Relaxed structures from a DFT study of Re on Zn's site in Zn2SnO4 (P4122)

They can include metastable forms and reference structures, such as a clean host or a free molecule. Learned potentials proposed many of the starting structures, and made any amorphous part.

A periodic cell (O64ReSn16Zn31, charge +1, atomic moments summing to 1.7 μB), relaxed in r2SCAN with forces of up to 0.28 eV/Å left:
112
Lattice="6.133 6.133 -8.6148 6.133 -6.133 -8.6148 -6.133 6.133 -8.6148" pbc="T T T"
Zn 4.645 6.073 -23.724
O 6.069 4.588 -23.617
O 4.546 3.195 -21.621
O 4.594 6.069 -21.619
O 7.709 3.218 -21.453
Zn 6.076 4.64 -21.513
Zn 4.56 7.685 -20.462
O 2.934 4.564 -19.465
Sn 7.56 3.048 -19.374
O 6.197 4.564 -19.448
O 2.921 1.58 -19.295
O 6.186 1.555 -19.32
O 9.064 1.579 -19.304
O 2.931 7.72 -19.305
Zn 4.564 4.578 -18.301
O 7.687 0.05 -17.286
O 1.553 2.925 -17.301
O 7.711 2.931 -17.305
O 1.572 6.196 -17.291
O 1.586 9.063 -17.308
O 1.541 0.078 -17.242
O 10.697 0.061 -17.169
Sn 3.05 1.438 -17.239
Zn 6.119 1.371 -17.227
Sn 9.18 1.426 -17.237
O 4.582 6.198 -17.187
Zn 0.009 7.506 -17.231
Sn 3.074 7.566 -17.237
O 4.541 0.06 -17.132
O 4.536 2.916 -17.126
Zn 1.567 4.598 -16.155
Zn 7.683 4.581 -16.146
Zn 1.56 10.694 -16.146
O 9.354 1.575 -15.158
O 3.217 7.719 -15.164
Zn 4.803 -0.03 -15.075
O -0.051 1.58 -15.111
O 6.05 1.564 -15.127
O 3.098 1.682 -15.092
Sn -1.504 3.128 -15.09
Sn 4.724 3.108 -15.067
Zn 4.771 6.147 -15.085
Zn -1.375 6.154 -15.072
O -0.047 7.7 -15.131
Sn -1.427 9.191 -15.084
O 3.216 -1.577 -14.977
O 6.093 -1.576 -15.011
O 9.332 -1.589 -14.994
O -0.052 4.544 -15.003
O 3.216 4.585 -14.998
O 6.09 4.589 -15.014
Re 1.434 1.455 -13.975
Zn 7.675 1.574 -13.988
Zn 1.571 7.679 -14.014
O 4.595 -2.956 -13.008
O 4.543 -0.053 -12.991
O -1.572 3.21 -13.02
O 4.58 3.219 -12.997
O -1.577 6.095 -12.982
O 4.593 6.097 -12.981
Sn 3.132 -1.511 -12.907
Zn 6.153 -1.37 -12.923
Sn 9.194 -1.426 -12.917
O 1.58 -0.075 -12.917
O 7.704 -0.045 -12.87
O 1.682 3.125 -12.893
Sn -3.072 4.717 -12.906
Sn 3.11 4.739 -12.93
Zn -0.028 4.811 -12.921
Zn 6.147 4.77 -12.915
O 1.564 6.059 -12.867
O 7.717 -2.92 -12.839
O 7.718 3.215 -12.836
Zn 4.594 1.567 -11.84
Zn -1.57 7.692 -11.832
O 2.91 -1.561 -10.855
O 0.058 4.546 -10.86
O 2.912 4.537 -10.87
Sn 7.573 -3.053 -10.77
O 6.189 -1.559 -10.832
Zn 7.513 0.012 -10.768
O 0.087 1.536 -10.763
Sn 1.432 3.055 -10.751
Sn 7.565 3.076 -10.762
O -3.203 4.57 -10.839
O 6.199 4.584 -10.814
Zn 1.373 6.12 -10.768
O 6.205 -4.563 -10.736
Zn 1.38 -0.039 -10.663
O 2.918 1.553 -10.699
O 6.196 1.571 -10.708
Zn 4.587 -1.547 -9.692
Zn -1.559 4.582 -9.691
Zn 4.577 4.565 -9.705
Zn 6.097 -4.759 -8.717
O 1.579 2.919 -8.698
O 1.571 0.066 -8.643
O 4.571 0.053 -8.552
Zn 0.004 1.385 -8.612
Sn 3.079 1.436 -8.614
O 4.569 -3.222 -8.528
O -1.56 2.929 -8.545
O 4.561 2.932 -8.538
Zn 1.558 4.561 -7.541
O -0.043 1.566 -6.524
O 3.215 1.582 -6.547
Sn -1.412 3.059 -6.476
O 3.183 -1.541 -6.373
Zn 1.566 1.563 -5.388
O 1.569 -0.044 -4.247
Zn -1.548 1.551 -3.225
Zn 1.396 0.004 -2.157

A periodic cell (O64ReSn16Zn31, charge +5), relaxed in r2SCAN with forces of up to 0.26 eV/Å left:
112
Lattice="6.133 6.133 -8.6148 6.133 -6.133 -8.6148 -6.133 6.133 -8.6148" pbc="T T T"
Zn 4.661 6.072 -23.722
O 6.107 4.655 -23.599
O 4.582 3.238 -21.628
O 4.656 6.106 -21.631
O 7.702 3.318 -21.457
Sn 3.1 4.741 -21.528
Zn 6.072 4.655 -21.504
O 2.942 4.564 -19.471
O 6.217 4.621 -19.455
O 2.928 1.587 -19.419
Sn 7.574 3.092 -19.364
O 6.2 1.602 -19.331
O 9.07 1.6 -19.322
O 2.934 7.714 -19.295
Zn 4.558 4.598 -18.313
Sn 3.084 1.402 -17.421
O 1.549 2.857 -17.385
O 1.556 0.073 -17.316
O 7.734 0.062 -17.285
Sn 9.222 1.435 -17.253
O 7.735 2.938 -17.298
O 1.554 6.188 -17.285
O 1.577 9.07 -17.315
O 4.576 0.063 -17.188
O 10.755 0.083 -17.161
Zn 6.162 1.356 -17.245
Zn 0.002 7.526 -17.228
Sn 3.051 7.562 -17.223
O 4.503 2.916 -17.124
O 4.538 6.15 -17.102
Zn 1.4 4.553 -16.292
Zn 7.649 4.576 -16.136
O 3.184 1.387 -15.235
O 9.445 1.563 -15.158
Zn 4.837 -0.076 -15.121
O 6.073 1.552 -15.127
Sn 4.731 3.037 -15.103
Zn 4.842 6.222 -15.078
O -0.024 7.74 -15.123
O 3.232 7.679 -15.142
Sn -1.392 9.232 -15.086
O 3.217 -1.57 -14.968
O 9.371 -1.554 -14.986
O -0.113 4.574 -15.013
O 5.979 4.564 -14.953
Zn -1.362 6.207 -15.041
O 0.459 1.834 -14.945
O 2.733 3.911 -14.862
Zn 7.72 1.584 -13.972
Re 1.931 1.948 -14.016
Zn 1.575 7.712 -14.02
O 1.858 0.487 -13.061
O 3.963 2.775 -13.128
O 4.559 5.99 -13.057
O 4.58 -0.1 -12.986
O -1.582 3.214 -13.034
O -1.583 6.097 -12.977
O 7.732 -2.866 -12.881
Sn 3.19 -1.539 -12.906
Zn 6.204 -1.354 -12.945
O 7.743 -0.02 -12.876
O 7.672 3.239 -12.852
Sn 3.049 4.73 -12.892
Zn -0.084 4.831 -12.882
Zn 6.212 4.837 -12.925
O 1.553 6.058 -12.882
O 1.394 3.18 -12.764
Zn -1.53 7.725 -11.891
Zn 4.568 7.663 -11.881
Zn -1.56 1.569 -11.833
Zn 4.559 1.421 -11.716
O 2.903 -1.493 -10.873
O 2.913 4.51 -10.871
O 6.145 4.543 -10.9
O -3.226 4.565 -10.85
Sn 7.561 -3.057 -10.845
O 6.19 -1.559 -10.844
Zn 7.533 0.004 -10.77
Sn 7.558 3.056 -10.77
O 0.059 4.576 -10.818
Zn 1.358 6.16 -10.759
O 0.073 1.556 -10.691
O 6.191 1.553 -10.709
Zn 1.378 -0.007 -10.581
O 2.863 1.56 -10.618
Sn 1.399 3.089 -10.574
Zn 4.615 -1.519 -9.683
Zn -1.586 4.545 -9.69
Zn 4.601 4.551 -9.678
Zn 6.124 -4.761 -8.816
O 1.543 0.075 -8.573
Zn -0.028 1.371 -8.578
O 1.585 2.929 -8.58
O 4.635 -3.235 -8.512
O 4.57 0.057 -8.532
Sn 3.076 1.428 -8.537
O -1.572 2.907 -8.534
O 4.562 2.939 -8.526
Zn -4.562 4.585 -7.551
Zn 1.589 4.602 -7.487
Sn 4.577 -2.943 -6.482
O -0.016 1.587 -6.497
O 3.262 1.602 -6.5
Sn -1.406 3.058 -6.482
O 3.116 -1.538 -6.364
O -0.038 4.554 -6.403
Zn 1.612 1.613 -5.38
O -1.54 3.133 -4.41
Sn 3.052 -1.404 -4.29
O 1.579 -0.018 -4.274
Zn 1.365 -0.02 -2.197
O 0.067 1.548 -2.209

A periodic cell (O64ReSn16Zn31, charge +2, atomic moments summing to 1 μB), relaxed in r2SCAN with forces of up to 0.20 eV/Å left:
112
Lattice="6.133 6.133 -8.6148 6.133 -6.133 -8.6148 -6.133 6.133 -8.6148" pbc="T T T"
Zn 4.639 6.069 -23.726
O 6.069 4.589 -23.618
O 4.546 3.197 -21.622
O 4.591 6.068 -21.618
Zn 6.074 4.642 -21.513
O 7.71 3.221 -21.45
Zn 4.552 7.683 -20.461
O 2.935 4.562 -19.464
Sn 7.563 3.044 -19.372
O 6.201 4.562 -19.448
O 2.923 1.581 -19.292
O 6.189 1.552 -19.323
O 9.067 1.58 -19.304
O 2.928 7.72 -19.3
Zn 4.566 4.582 -18.301
O 7.689 0.049 -17.285
O 1.556 2.923 -17.302
O 7.713 2.934 -17.306
O 1.573 6.196 -17.288
O 1.586 9.061 -17.311
O 1.542 0.083 -17.231
O 10.694 0.065 -17.17
Sn 3.051 1.439 -17.239
Zn 6.122 1.371 -17.229
Sn 9.177 1.429 -17.24
O 4.583 6.199 -17.188
Zn 0.008 7.505 -17.23
Sn 3.076 7.567 -17.231
O 4.541 0.063 -17.134
O 4.535 2.915 -17.122
Zn 1.565 4.597 -16.156
Zn 1.559 10.688 -16.149
O 9.353 1.575 -15.161
O 3.214 7.719 -15.16
Zn 4.806 -0.032 -15.075
O -0.053 1.583 -15.095
O 6.047 1.566 -15.126
O 3.11 1.684 -15.098
Sn -1.511 3.129 -15.086
Sn 4.726 3.11 -15.065
Zn 4.771 6.15 -15.085
Zn -1.378 6.155 -15.072
O -0.048 7.7 -15.127
Sn -1.427 9.191 -15.083
O 3.214 -1.574 -14.977
O 9.331 -1.59 -14.993
O -0.056 4.539 -15.004
O 3.218 4.583 -14.997
O 6.089 4.59 -15.017
Re 1.456 1.467 -13.997
Zn 7.674 1.573 -13.985
Zn 1.57 7.678 -14.011
O 4.592 -2.954 -13.008
O 4.538 -0.053 -12.99
O -1.573 3.209 -13.02
O 4.582 3.219 -12.999
O -1.58 6.092 -12.98
O 4.59 6.093 -12.978
Sn 3.131 -1.511 -12.91
Zn 6.151 -1.371 -12.922
Sn 9.191 -1.428 -12.917
O 1.581 -0.059 -12.928
O 7.703 -0.047 -12.87
O 1.688 3.114 -12.894
Sn -3.075 4.715 -12.905
Sn 3.111 4.73 -12.932
Zn -0.033 4.812 -12.922
Zn 6.148 4.771 -12.913
O 1.567 6.049 -12.871
O 7.717 -2.92 -12.837
O 7.718 3.214 -12.835
Zn 4.595 1.567 -11.838
Zn -1.569 7.692 -11.834
O 2.908 -1.558 -10.86
O 0.062 4.541 -10.862
O 2.913 4.534 -10.875
Sn 7.572 -3.051 -10.771
O 6.187 -1.56 -10.829
Zn 7.512 0.011 -10.767
O 0.086 1.535 -10.773
Sn 1.435 3.049 -10.756
Sn 7.566 3.077 -10.764
O -3.202 4.572 -10.839
O 6.201 4.585 -10.81
Zn 1.378 6.116 -10.767
O 6.207 -4.562 -10.735
Zn 1.378 -0.039 -10.66
O 2.919 1.552 -10.696
O 6.197 1.572 -10.708
Zn 4.587 -1.546 -9.69
Zn -1.557 4.58 -9.692
Zn 4.579 4.564 -9.704
Zn 6.096 -4.76 -8.72
O 1.578 2.919 -8.704
O 1.571 0.07 -8.643
O 4.57 0.052 -8.552
Zn 0.003 1.389 -8.611
Sn 3.08 1.437 -8.613
O 4.569 -3.223 -8.522
O -1.56 2.931 -8.543
O 4.56 2.933 -8.537
Zn 1.55 -1.546 -7.533
Zn 1.556 4.557 -7.541
O -0.045 1.568 -6.522
O 3.214 1.584 -6.547
Sn -1.417 3.058 -6.475
O 3.181 -1.54 -6.371
O -0.043 4.555 -6.397
Zn 1.565 1.563 -5.387
O 1.569 -0.045 -4.247
Zn -1.543 1.551 -3.229
Zn 1.397 0.004 -2.157

A periodic cell (O64ReSn16Zn31, charge +4, atomic moments summing to 1 μB), relaxed in r2SCAN with forces of up to 0.27 eV/Å left:
112
Lattice="6.133 6.133 -8.6148 6.133 -6.133 -8.6148 -6.133 6.133 -8.6148" pbc="T T T"
Zn 4.656 6.074 -23.725
O 6.094 4.65 -23.612
O 4.579 3.237 -21.627
O 4.638 6.104 -21.629
O 7.697 3.341 -21.473
Sn 3.095 4.734 -21.528
Zn 6.079 4.687 -21.518
O 2.944 4.556 -19.468
O 6.217 4.631 -19.461
O 2.936 1.581 -19.389
Sn 7.589 3.113 -19.386
O 6.218 1.616 -19.346
O 9.081 1.617 -19.324
O 2.931 7.706 -19.293
Zn 4.566 4.594 -18.311
Sn 3.094 1.395 -17.375
O 1.548 2.848 -17.366
O 1.555 0.07 -17.316
O 7.741 0.073 -17.287
Zn 6.168 1.375 -17.263
Sn 9.227 1.447 -17.256
O 7.747 2.951 -17.315
O 1.554 6.182 -17.281
O 1.575 9.065 -17.313
O 4.6 0.061 -17.213
O 10.752 0.086 -17.163
Zn -0.001 7.522 -17.226
Sn 3.05 7.558 -17.222
O 4.518 2.921 -17.122
O 4.535 6.146 -17.097
Zn 1.398 4.548 -16.286
Zn 7.642 4.577 -16.138
O 3.264 1.347 -15.221
O 9.442 1.564 -15.16
Zn 4.854 -0.07 -15.128
O 6.114 1.553 -15.144
Sn 4.733 3.005 -15.09
Zn 4.832 6.216 -15.072
O -0.025 7.738 -15.118
O 3.228 7.673 -15.142
Sn -1.397 9.229 -15.083
O 3.217 -1.582 -15.003
O 9.361 -1.558 -14.988
O -0.114 4.577 -15.01
O 5.97 4.555 -14.956
Zn -1.362 6.2 -15.036
O 0.341 1.778 -14.905
O 2.707 3.865 -14.86
Re 1.874 1.958 -14.076
Zn 7.725 1.574 -13.97
Zn 1.576 7.729 -14.004
O 1.851 0.406 -13.089
O 4.044 2.834 -13.11
O 4.547 5.987 -13.054
O 4.552 -2.957 -13.021
O 4.622 -0.09 -12.985
O -1.591 3.214 -13.026
O -1.58 6.092 -12.969
O 7.731 -2.878 -12.867
Sn 3.14 -1.439 -12.95
Zn 6.186 -1.375 -12.932
O 7.739 -0.031 -12.87
Sn -3.079 4.722 -12.902
Sn 3.039 4.707 -12.881
Zn -0.062 4.826 -12.871
Zn 6.199 4.832 -12.924
O 1.566 6.072 -12.881
O 7.674 3.232 -12.848
O 1.42 3.204 -12.719
Zn -1.529 7.724 -11.88
Zn 4.568 7.684 -11.901
Zn -1.555 1.567 -11.831
Zn 4.559 1.438 -11.738
O 2.906 -1.475 -10.893
O 6.151 4.542 -10.893
Sn 7.571 -3.067 -10.826
O 6.199 -1.57 -10.824
Zn 7.526 -0.002 -10.77
Sn 7.557 3.052 -10.768
O 2.919 4.531 -10.849
O -3.225 4.556 -10.847
O 0.064 4.587 -10.801
Zn 1.372 6.164 -10.761
O 0.058 1.56 -10.676
O 6.19 1.551 -10.705
Zn 1.384 0.018 -10.634
O 2.878 1.566 -10.617
Sn 1.403 3.084 -10.602
Zn 4.595 -1.51 -9.701
Zn -1.578 4.539 -9.686
Zn 4.595 4.554 -9.681
Zn 6.124 -4.763 -8.811
O 1.542 0.071 -8.588
Zn -0.025 1.37 -8.579
O 1.584 2.929 -8.595
O 4.635 -3.227 -8.511
O 4.567 0.057 -8.529
Sn 3.07 1.429 -8.546
O -1.575 2.9 -8.526
O 4.562 2.937 -8.522
Zn -4.566 4.586 -7.553
Zn 1.58 4.602 -7.506
Sn 4.588 -2.955 -6.474
O -0.025 1.585 -6.487
O 3.254 1.597 -6.502
Sn -1.419 3.062 -6.468
O 3.118 -1.546 -6.363
O -0.033 4.545 -6.404
Zn 1.605 1.608 -5.374
O 1.577 -0.026 -4.27
Zn 1.374 -0.023 -2.188
O 0.066 1.547 -2.211

A periodic cell (O160ReSn40Zn79, charge +3, atomic moments summing to 2 μB), relaxed in r2SCAN with forces of up to 0.10 eV/Å left:
280
Lattice="6.133 12.266 -8.6148 6.133 12.266 8.6148 12.266 -6.133 -8.6148" pbc="T T T"
O 18.387 7.75 -15.282
Zn 16.902 6.097 -14.991
O 16.822 3.217 -13.008
O 16.821 6.085 -12.968
O 16.813 9.319 -12.999
Sn 15.317 4.685 -12.897
O 13.832 6.071 -12.867
Zn 18.392 10.902 -12.896
O 13.853 9.33 -12.84
O 19.959 9.34 -12.849
Zn 16.833 7.685 -11.797
Zn 13.657 0.028 -10.781
Sn 13.693 3.065 -10.761
O 15.192 4.55 -10.84
O 12.321 4.562 -10.824
Zn 13.634 6.125 -10.755
Sn 13.7 9.19 -10.76
Sn 19.829 9.197 -10.763
O 12.332 10.694 -10.831
O 15.194 10.68 -10.844
O 18.451 10.692 -10.825
Zn 19.771 12.26 -10.765
O 12.321 1.557 -10.711
O 15.192 1.571 -10.685
O 12.323 7.695 -10.715
O 15.187 7.701 -10.678
O 18.463 7.692 -10.716
O 18.458 13.822 -10.72
O 21.332 13.846 -10.687
Zn 10.699 4.576 -9.699
Zn 16.843 4.574 -9.684
Zn 10.733 10.66 -9.704
Zn 16.841 10.703 -9.681
O 13.836 0.046 -8.678
O 13.839 2.917 -8.693
O 13.835 6.184 -8.663
O 7.72 9.072 -8.7
O 13.841 9.052 -8.692
O 13.835 12.315 -8.667
O 19.962 12.319 -8.671
O 19.977 15.182 -8.7
Re 12.276 -4.719 -8.614
Zn 12.264 1.385 -8.612
Sn 15.336 1.439 -8.613
O 10.704 6.184 -8.557
O 16.836 6.191 -8.56
Zn 12.273 7.497 -8.609
Zn 18.401 7.505 -8.612
Sn 9.208 7.553 -8.614
Sn 15.331 7.56 -8.605
O 10.692 12.292 -8.568
O 16.835 12.318 -8.557
O 7.585 12.39 -8.58
Zn 12.298 13.631 -8.599
Zn 18.397 13.637 -8.614
Sn 15.339 13.693 -8.618
Sn 21.462 13.686 -8.617
O 10.696 0.045 -8.547
O 10.695 2.922 -8.534
O 10.69 9.053 -8.526
O 16.821 9.054 -8.53
O 16.822 15.187 -8.53
Zn 13.818 -1.475 -7.474
Zn 7.693 4.572 -7.544
Zn 13.825 4.57 -7.537
Zn 13.825 10.696 -7.54
Zn 19.951 10.7 -7.549
Zn 19.923 16.791 -7.522
Zn 7.677 10.578 -7.443
O 9.388 -4.588 -6.559
O 9.328 13.847 -6.573
O 9.346 1.57 -6.547
O 12.209 1.561 -6.515
O 15.475 1.577 -6.541
Sn 10.836 3.072 -6.464
Zn 10.891 6.127 -6.459
Zn 17.024 6.13 -6.467
O 6.082 7.728 -6.522
O 9.336 7.72 -6.546
O 12.208 7.693 -6.51
O 15.481 7.704 -6.532
O 18.338 7.695 -6.51
Sn 4.687 9.198 -6.457
Sn 10.84 9.192 -6.456
Sn 16.968 9.198 -6.465
Zn 17.021 12.264 -6.463
O 12.195 13.832 -6.526
O 15.468 13.832 -6.545
O 18.336 13.829 -6.51
O 21.604 13.848 -6.546
Sn 10.846 15.349 -6.455
Sn 16.955 15.326 -6.458
Zn 17.012 18.393 -6.463
Sn 10.761 -3.022 -6.414
O 9.303 -1.584 -6.377
O 12.178 -1.595 -6.416
Zn 10.878 0.028 -6.443
O 9.34 4.554 -6.378
O 12.215 4.563 -6.401
O 15.48 4.561 -6.371
O 9.333 10.695 -6.383
O 12.206 10.698 -6.404
O 15.474 10.68 -6.373
O 18.344 10.695 -6.4
O 6.023 10.756 -6.428
Zn 10.906 12.257 -6.44
O 12.208 16.841 -6.411
O 15.465 16.818 -6.379
O 18.328 16.828 -6.397
O 21.594 16.834 -6.377
Zn 7.695 1.562 -5.394
Zn 13.829 1.566 -5.385
Zn 7.698 7.681 -5.382
Zn 13.826 7.683 -5.394
Zn 13.829 13.825 -5.387
Zn 19.951 13.82 -5.389
Zn 19.915 19.951 -5.355
Zn 7.79 13.835 -5.321
O 10.693 -0.068 -4.367
O 4.546 3.201 -4.394
O 10.692 3.201 -4.394
O 16.84 3.219 -4.38
O 4.579 6.082 -4.37
O 10.707 6.071 -4.359
O 10.687 9.346 -4.39
O 16.836 9.339 -4.377
O 10.684 12.214 -4.368
O 10.67 15.465 -4.398
O 16.815 15.474 -4.389
O 10.699 18.339 -4.367
O 16.83 18.342 -4.367
Zn 6.129 -1.378 -4.307
Sn 9.182 -1.419 -4.283
O 7.686 -0.053 -4.25
O 13.824 -0.064 -4.267
Sn 9.205 4.695 -4.307
Sn 15.338 4.698 -4.308
Zn 6.149 4.755 -4.317
Zn 12.27 4.754 -4.31
O 7.707 6.074 -4.255
O 16.853 6.073 -4.33
Sn 9.193 10.831 -4.304
Sn 15.328 10.836 -4.314
Zn 6.12 10.881 -4.286
Zn 12.259 10.894 -4.304
Zn 18.4 10.901 -4.327
O 7.68 12.207 -4.282
O 13.826 12.204 -4.254
O 16.837 12.198 -4.346
Sn 9.199 16.972 -4.301
Zn 12.27 17.027 -4.304
Sn 15.325 16.969 -4.31
Zn 18.387 17.02 -4.301
O 7.709 3.2 -4.225
O 13.855 3.208 -4.22
O 13.848 6.079 -4.239
O 7.697 9.35 -4.236
O 13.858 9.328 -4.215
O 19.984 9.318 -4.224
O 19.97 12.197 -4.245
O 13.833 15.473 -4.228
O 19.976 15.46 -4.219
O 13.831 18.349 -4.248
Zn 4.615 1.555 -3.266
Zn 16.727 7.7 -3.294
Zn 10.708 1.566 -3.233
Zn 4.581 7.694 -3.231
Zn 10.707 7.69 -3.237
Zn 10.71 13.826 -3.222
Zn 16.839 13.835 -3.238
Zn 10.71 19.956 -3.24
Zn 16.845 19.95 -3.234
Sn 7.573 3.06 -2.156
Sn 13.695 3.056 -2.156
O 2.966 4.55 -2.236
O 9.062 4.548 -2.238
O 6.205 4.566 -2.221
O 12.328 4.559 -2.205
O 15.203 4.559 -2.228
Zn 7.521 6.134 -2.159
Zn 13.62 6.118 -2.164
Sn 7.563 9.196 -2.158
Sn 13.686 9.211 -2.156
Sn 19.901 9.252 -2.194
O 6.19 10.699 -2.21
O 9.049 10.696 -2.242
O 12.325 10.709 -2.207
O 15.207 10.672 -2.234
O 18.482 10.676 -2.193
Zn 13.642 12.283 -2.162
Sn 13.698 15.338 -2.156
O 9.051 16.82 -2.242
O 12.321 16.84 -2.212
O 15.188 16.826 -2.24
Zn 13.64 18.401 -2.155
Sn 13.711 21.465 -2.157
Zn 7.505 -0.001 -2.145
O 2.865 1.534 -2.051
O 6.172 1.569 -2.079
O 9.055 1.563 -2.074
O 6.192 7.696 -2.102
O 9.064 7.716 -2.075
O 12.334 7.698 -2.089
Zn 7.508 12.26 -2.144
O 9.052 13.84 -2.082
O 12.323 13.839 -2.104
O 15.194 13.841 -2.073
O 12.321 19.992 -2.095
O 15.198 19.99 -2.067
O 15.201 7.713 -2.038
O 18.39 7.761 -1.931
Zn 16.854 4.475 -1.151
Zn 4.627 4.616 -1.082
Zn 10.701 4.565 -1.08
Zn 10.697 10.714 -1.084
Zn 16.845 10.787 -1.132
Zn 10.704 16.844 -1.085
O 1.501 2.846 -0.073
O 7.703 2.916 -0.084
O 7.696 6.19 -0.059
O 7.71 9.057 -0.089
O 13.873 9.084 -0.075
O 7.702 12.325 -0.053
O 13.832 12.335 -0.067
O 7.709 15.186 -0.083
O 13.843 15.196 -0.086
O 13.83 18.463 -0.057
Sn 3.154 1.436 -0.005
O 13.834 6.157 -0.044
O 16.926 6.244 -0.003
Zn 6.137 7.515 0.001
Zn 12.233 7.499 -0.017
Sn 9.195 7.564 -0.004
Sn 15.252 7.555 0.01
O 10.704 12.326 0.047
Sn 9.204 13.698 -0.009
Zn 12.263 13.654 -0.007
Sn 15.332 13.708 -0.005
Zn 12.269 19.768 -0.003
O 4.532 2.956 0.077
O 4.568 6.197 0.066
O 10.694 6.184 0.051
O 16.917 8.969 0.077
O 4.557 9.062 0.086
O 10.696 9.058 0.073
O 10.686 15.198 0.075
O 10.705 18.462 0.054
O 10.682 21.339 0.086
Zn 7.696 4.572 1.067
Zn 7.685 10.701 1.062
Zn 13.784 10.752 1.071
O 6.081 7.709 2.103
O 9.346 7.708 2.066
O 12.221 7.7 2.076
Sn 10.833 9.195 2.143
Zn 10.889 12.269 2.142
O 9.349 13.842 2.063
O 12.208 13.832 2.097
Sn 10.839 15.336 2.14
Zn 10.906 18.406 2.144
O 3.191 4.54 2.236
Zn 4.77 6.149 2.16
Sn 4.703 9.203 2.154
O 6.079 10.704 2.21
O 9.337 10.685 2.224
O 12.199 10.701 2.215
O 9.337 16.82 2.228
O 12.208 16.838 2.206
Zn 7.7 7.684 3.221
Zn 7.703 13.82 3.185
O 10.694 9.332 4.218
Sn 9.21 10.814 4.279
Zn 6.145 10.878 4.288
O 10.691 12.205 4.254
Sn 9.219 16.981 4.283
O 7.71 9.349 4.393
O 7.708 12.219 4.35
O 9.068 10.708 6.378
O 6.248 10.765 6.439
Zn 7.627 12.235 6.365
